DFT results

zinc-blende GaAs, Te-Be pair (TeAs–BeGa), charge 0, C3v symmetry, local vibrational mode: the 2nd highest of 2; r2SCAN; ω_harm 407 1/cm; harmonic mode frequency ω (64-site supercell, Brillouin zone sampled at one point) 403 1/cm
a-InGaZnO4 surface at a coverage of 6.9 OH/nm², band of the O-H stretch of OH bonded to two Zn (one mode per cell) at the reacting site after the step O-H* + O-SiH2(NEt2)* → (O)2SiH2* + HNEt2 (earlier: SiH2(NEt2)2 binds at O-H and loses NEt2 as HNEt2), 1.2 nm² per periodic cell; PBEsol (remark: such values missed their lab check in r2SCAN+rVV10; one small patch, and a learned potential made the glass; the product may have lower forms); harmonic vibrational wavenumber ν̃ 3647 1/cm
α-cristobalite SiO2(101) slab bearing 4.9 single silanols (≡Si-OH) per square nanometer of surface, band of the symmetric N-C stretch of CH3 bonded to N (mixed with the torsion of OH bonded to Si; the lower in wavenumber of 2 such; one mode per cell) at the reacting site after the step O-SiMe3* + SiH(NMe2)3 → O-SiH(NMe2)2* + SiMe3(NMe2) (earlier: SiMe3(NMe2) binds at O-H and loses NMe2 as HNMe2), 1.6 nm² per periodic cell; rev-vdW-DF2 (remark: such values missed their lab check in r2SCAN+rVV10; the product may have lower forms); harmonic vibrational wavenumber ν̃ 927 1/cm
adsorbate-free Si(100) with tilted dimers in a p(2×2) arrangement, band of the N-C stretch of CH3 bonded to N (mixed with the N-C stretch of CH2 bonded to C and N; rock of CH3 bonded to N; the higher in wavenumber of 2 such; one mode per cell) at the reacting site after the step Hf(NEtMe)4 → Hf(NEtMe)3* + NEtMe*, 1.2 nm² per periodic cell; rev-vdW-DF2 (remark: the product may have lower forms); harmonic vibrational wavenumber ν̃ 1144 1/cm
bare Ru(0001), band of the symmetric Ru-N stretch of NH2 bonded to two Ru (2 modes per cell) at the reacting site after the step N2H4 → NH2* + NH2* (N2H4 dissociates at its N-N bond), 1.0 nm² cell; r2SCAN+rVV10 (remark: such values missed their lab check in r2SCAN+rVV10; the product may have lower forms); intensity-weighted average harmonic wavenumber 509 1/cm; harmonic vibrational frequency upon H-to-D isotopic substitution 481 1/cm
ferroelectric orthorhombic HfO2, Si-for-Hf substitution (SiHf), charge -1, C1 symmetry, local vibrational mode: the only one, mainly a stretch of O-Si; RPBE at r2SCAN's lattice (remark: its lab check passed, but had no case like this; may lie within the host's longitudinal optical band); ω_harm 781 1/cm
(-111)-oriented monoclinic ZrO2 with a bare surface, band of the Mo-Cl stretch of Cl bonded to Mo (one mode per cell) at the reacting site after the step MoO2Cl2 → MoO2Cl* + Cl*, 1.3 nm² per periodic cell; PBEsol (remark: such values missed their lab check in r2SCAN+rVV10; the product may have lower forms); harmonic vibrational wavenumber ν̃ 407 1/cm
MgO in Fm-3m, Ti on Mg's site next to interstitial H, charge -1, C3v symmetry, local vibrational mode: the 2nd highest of 2, 2-fold degenerate; RPBE at r2SCAN's lattice; ω_harm 1595 1/cm
H-terminated Si0.5Ge0.5(100)-(2×1) (one H per dimer atom), band of the antisymmetric Hf-N stretch of N bonded to two C and Hf (mixed with the rock of CH3 bonded to N; symmetric N-C stretch of CH3 bonded to N; 2 modes per cell) at the reacting site after the step Si-H* + Hf(NMe2)4 → Si-Hf(NMe2)3* + HNMe2, 1.2 nm² per periodic cell; rev-vdW-DF2 (remark: one random arrangement of the alloy; the product may have lower forms); intensity-weighted average harmonic wavenumber 530 1/cm
hydroxylated wurtzite ZnO(0001) surface at a bridging OH coverage of 5.6 nm⁻², band of the Zn-O stretch of OH bonded to Mo and Zn (one mode per cell) at the reacting site after the step O-H* + MoO2Cl2 → O-MoO2Cl* + HCl, 1.1 nm² per periodic cell; rev-vdW-DF2 (remark: such values missed their lab check in r2SCAN+rVV10; the slab has an unscreened polarization field; the product may have lower forms); harmonic vibrational wavenumber ν̃ 336 1/cm
CuAu-I ordered InGaAs2 in P-4m2, #115, Zn-Si pair (ZnGa–SiGa), In and Ga in alternate (001) planes (the real alloy is mostly random), charge 0, Cs symmetry, local vibrational mode: the 2nd highest of 3, mainly a stretch of As-Si; RPBE at r2SCAN's lattice; harmonic mode frequency ω (64-site supercell, Brillouin zone sampled at one point) 357 1/cm
α-quartz GeO2 in P3121, #152, Si-Hf pair (SiGe–HfGe), charge 0, C1 symmetry, local vibrational mode: the 6th highest of 9, in a phonon gap; r2SCAN (remark: its lab check passed, but had no case like this); ω_harm 667 1/cm; harmonic wavenumber for ²⁸Si → ³⁰Si isotopic substitution at the Si atom of the defect 660 1/cm
C-type Y2O3, Si-Ge pair (SiY–GeY), charge 0, C1 symmetry, local vibrational mode: the 3rd highest of 4, mainly a stretch of O-Si; PBEsol at r2SCAN's lattice (remark: its lab check passed, but had no case like this); ω_harm 733 1/cm
β-Si3N4(10-10) functionalized with NH2 at 4.5/nm² and NH at 4.5/nm², band of the wag of NH2 bonded to Si (the higher in wavenumber of 2 such; one mode per cell) at the reacting site after the step N-H* + HfCl4 → N-HfCl3* + HCl, 1.3 nm² per periodic cell; rev-vdW-DF2 (remark: such values missed their lab check in r2SCAN+rVV10; the product may have lower forms); harmonic vibrational wavenumber ν̃ 755 1/cm
wurtzite GaN in P63mc, Zn on Ga's site next to interstitial Be, charge +1, Cs symmetry, local vibrational mode: the 3rd highest of 7, in a phonon gap; RPBE at r2SCAN's lattice (remark: its lab check passed, but had no case like this); ω_harm 501 1/cm
bare Mo(110), band of the symmetric W-F stretch of F bonded to Mo and W (mixed with the Mo-F stretch of F bonded to Mo and W; one mode per cell) at the reacting site after the step WF4* → WF3* + F* (earlier: WF6 dissociates at its bond to F, then the fragment gives F to the face), 1.1 nm² cell; r2SCAN+rVV10 (remark: such values missed their lab check in r2SCAN+rVV10; the product may have lower forms); harmonic vibrational wavenumber ν̃ 488 1/cm